zirconium titanium silicide (ZrTiSi2) (space group Pmmm) by LAK → density of states within about 0.2 eV of the Fermi level 0.454 states/eV per atom, mean Fermi velocity 4.907 10⁵ m/s
Sc2InN3 (space group I4/mmm) by HSEsol → calculated smallest direct gap 1.598 eV
CuGaOSe (space group Pmm2), at a pressure of 2 GPa by PBE+D4 → density of states within about 0.2 eV of the Fermi level 0.493 states/eV per atom
anatase HfO2 (space group I41/amd) by DFT (PBEsol) → formation energy -3.65 eV/atom [experiment: HfO2 (phase not stated): formation enthalpy = -1147.7 kJ/mol]
Cr2IBr5, ultrathin sheet, both in-plane lattice constants changed by -2% by r²SCAN+rVV10 (remark: doubtful) → electron affinity 4.59 eV
InAlO3 (space group R-3c) by DFT (PBEsol) → lattice constant a 5.176 Å, lattice constant c 12.85 Å, density 6.344 g/cm³, mean distance to the nearest neighbour 1.942 Å
indium gallium phosphide (InGaP2) (space group P3m1), biaxial ε_∥ = -1.6%, (0001) plane by PW91 → energy relative to the unstrained cell 5.566 meV/atom, mean in-plane stress, positive in tension -2.414 GPa
FeSi-type RuSi by SevenNet-l3i5 (machine-learned potential) (remark: without LO-TO splitting) → highest zone-center phonon 421 cm-1
Fe-Co-Pd compound Fe3CoPd3 (space group Cm) by DFT (PBEsol) → density of states within about 0.2 eV of the Fermi level 0.890 states/eV per atom, spin polarisation near the Fermi level -69.86 %, largest spin moment on one atom 2.841 μB
NbCoSn (space group F-43m), +1.5% biaxial strain in the (001) plane by GW (G₀W₀@PBE) → calculated smallest direct gap 1.515 eV
InGaSeTe (space group P3m1), +2.25% shear deformation between [0001] and [11-20] by PET-OMat-S+D3(BJ) (machine-learned potential) → energy relative to the unstrained cell 0.389 meV/atom, shear stress 0.197 GPa
Ni by DFT (PBE) → density of states within about 0.2 eV of the Fermi level 1.694 states/eV per atom, mean Fermi velocity 2.796 10⁵ m/s, spin polarisation near the Fermi level -79.91 %, shear modulus (Hill average) 94.54 GPa, Young's modulus (Hill average) 244.3 GPa, elastic constant C11 274.9 GPa [experiment: shear modulus = 78 GPa (approximate value), Young's modulus = 210 GPa (fcc), C11 = 247 GPa (fcc)]
Hf2P (space group P-62m), +1.5% biaxial strain in the (0001) plane by DFT (PBEsol) → calculated band gap 0.00 eV
iron telluride (FeTe) (space group Cmme), (001)-plane biaxial strain: +2.4%, cell clamped out of plane by rev-vdW-DF2 → density of states within about 0.4 eV of the Fermi level 0.829 states/eV per atom, largest spin moment on one atom 1.920 μB, energy relative to the unstrained cell 7.260 meV/atom, mean in-plane stress, positive in tension 2.087 GPa [experiment: unstrained FeTe (P4/nmm): ordered moment = 2 μB (for Fe, approximate value, slight excess Fe, neutron diffraction)]
Ru-Rh-Co compound Ru6Rh7Co (space group P3m1), biaxial ε_∥ = +2%, (0001) plane by optB88-vdW → calculated band gap 0.00 eV
CaF2-type NiSi2, (001)-plane biaxial strain: +1.5%, cell clamped out of plane by GFN1-xTB (tight binding) → energy relative to the unstrained cell 4.092 meV/atom, mean in-plane stress, positive in tension 2.706 GPa